First-principles data

At the r2SCAN+rVV10 level, the clean C(100)-(2×1) surface of diamond, with symmetric dimers, after uptake of 7.9 O atoms/nm² (1.01 nm² surface cell) (remark: a rebuilt layer, which a real surface needn't reach; from a provisional projection; r2SCAN+rVV10's magnetism here may be an artefact) shows an average back-bond ICOHP to C before surface modification (bonds that stay intact, surface C that receives 1 added O) of -11.31 eV and a mean ICOHP of the intact C–C back bonds after modification, for surface C bonded to 1 added O of -10.66 eV.

According to all-electron r2SCAN ΔSCF on r2SCAN+rVV10 geometries, a C atom (bonded to H and 2 C; the lower in binding energy of 2 such; one of 2 alike) of gaseous pyridine (isolated molecule) has an EB(C 1s) − EB(C 1s of C bonded to 4 H in gas-phase CH₄) of -0.15 eV.

According to HSE06 ΔSCF on r2SCAN+rVV10 geometries, an F atom (bonded to H, and to Hf of the surface; donating an H bond to O) of intact adsorbed HF on OH-terminated m-HfO₂(001) (7.6 bridging OH nm⁻²) (coverage 0.95 × 10¹⁴ cm⁻²) (remark: not checked against measurements; at best metastable, as a reacted form is lower) has a F 1s binding energy shift relative to F bonded to H in gas-phase HF of -3.02 eV.

At the LAK on r2SCAN geometries level, a Zn atom (bonded to 4 O; to 5 O without the defect; 3.74 Å from the defect) at interstitial H (charge -1; as H on metal; nearest metals Zn at 1.6 Å, Zn at 1.7 Å, Ga at 2.5 Å, Zn at 2.5 Å and Ga at 3.0 Å) in a-InGaZnO (In:Ga:Zn = 2:1:3) (remark: such values missed their lab check; a learned potential made the glass; usually not the lowest form at this charge) shows a ⁶⁷Zn NMR quadrupolar coupling parameter C_Q of 18.3 MHz.

At the PBE0-D3(BJ)/SMD//B3LYP-D4 level, H₃O⁺-assisted Si–O cleavage by aqueous H₃PO₄ in Si(OH)₃-OGe(OH)₃ (a cluster model of oxidized SiGe) (3 additional explicit water molecules, 1 M preassociated etchant, associative pathway) (remark: this method missed its lab check; the change with temperature is unreliable) shows a log10 of the per-bond transition state theory rate in s⁻¹ at 80 °C with 1 M preformed etchant complex of 2.6 and a log10 of the per-bond transition state theory rate in s⁻¹ at 160 °C with 1 M preformed etchant complex of 2.3.

At the HSE06 on r2SCAN geometries level, an O atom (bonded to 1 In, 1 Ga and 1 Zn; 3.12 Å from the defect) at an O vacancy (charge +2; the missing O was bonded to 1 In, 1 Ga and 1 Zn; nearest metals Zn at 2.3 Å, In at 2.4 Å, Ga at 2.6 Å, In at 3.0 Å and In at 3.2 Å) in a-InGaZnO (In:Ga:Zn = 2:3:1) (remark: such values missed their lab check; a learned potential made the glass; includes a lasting rearrangement of the glass) shows a C_Q(¹⁷O) of 3.47 MHz.

According to DFT-r2SCAN, an O atom (bonded to 1 In, 1 Ga and 1 Zn; 3.73 Å from the defect) at an O vacancy (charge 0; the missing O was bonded to 1 In and 2 Ga; nearest metals Ga at 1.8 Å, In at 1.8 Å, Ga at 2.6 Å, Ga at 3.3 Å and Ga at 3.3 Å) in a-InGaZnO (In:Ga:Zn = 1:4:1) (remark: not checked against measurements; a learned potential made the glass; with the core hole its sign may differ) has an O 1s XPS binding energy shift (initial-state approximation) referenced to the mean of all O sites in the defect-free film of -0.34 eV and an initial-state chemical shift of the O 1s XPS binding energy from the same atom's defect-free value of 0.09 eV.

According to ωB97M-V//r2SCAN+rVV10, the reaction Sn* + 4 F* + SiBr4(g) → Sn vacancy + SnF3Br(g) + SiFBr3(g) at a top Sn atom (originally bonded to 5 O and 1 F) on fluorinated rutile SnO₂(110) slab with 9.3 surface F per nm² (1.29 nm² surface cell) (remark: r2SCAN+rVV10 missed its lab check on which materials etch; sensitive to the slab's thickness) has a ΔE_rxn per atom removed (overall reaction) of 4.82 eV.

At the PBEsol ΔSCF on r2SCAN+rVV10 geometries level, a surface O atom (bonded to 3 Ti, and to Hf of the adsorbate; 1.8 Å below the adsorbate-free surface's top heavy atom; one of 2 alike) beside intact adsorbed HfBr4 on hydroxylated (001) face of anatase-phase TiO₂ bearing 4.7 terminal OH groups per square nanometer (coverage 0.78 × 10¹⁴ cm⁻²) (remark: its lab check passed, but had no case like this; the real surface's full reconstruction is left out) shows an O 1s binding energy (referenced to the vacuum level of the adsorbate-free surface, calibrated to one measured line) of 535.90 eV and a ΔEB(O 1s) relative to the substrate line of 0.21 eV.

According to DFT-r2SCAN, an O atom (bonded to 1 In and 3 Zn; 3.97 Å from the defect) at interstitial H (charge +1; as a hydroxyl; nearest metals Zn at 2.4 Å, Zn at 2.5 Å, Zn at 2.6 Å, In at 2.7 Å and Zn at 3.0 Å) in non-crystalline In-Zn oxide of metal composition In:Zn = 1:2 (remark: not checked against measurements; a learned potential made the glass; without the cell's charged background, about 0.2 eV higher per unit of positive charge; with the core hole its sign may differ) has an O 1s XPS binding energy shift (initial-state approximation) referenced to the mean of all O sites in the defect-free film of 0.03 eV and an initial-state chemical shift of the O 1s XPS binding energy from the same atom's defect-free value of 0.02 eV.

At the DFT-HSE06 level, the complex formed by a substitutional Li impurity at the Ga site and a substitutional Sn impurity at the Ga site (LiGa–SnGa) in β-Ga₂O₃ (most favourable atomic arrangement for each defect charge) (remark: its two charges lie on unlike sites or axes; not checked against measurements) shows a (0/+) defect level above the top of the valence band of 1.01 eV, a pressure dependence of the (+1/0) level above EV, d(ET − EV)/dP of -2 meV/GPa and a d[EC − ε(+1/0)]/dP of 48 meV/GPa.

At the DFT-r2SCAN level, Cl on S's site next to interstitial H in 2H-WS2 (space group P63/mmc) (2H polytype, at the measured lattice, charge 0, Cs symmetry, local vibrational mode: the highest of 6, mainly a stretch of W-H) shows a harmonic vibrational frequency of 2338 cm⁻¹ and an ω_harm (defect H → D) of 1658 cm⁻¹.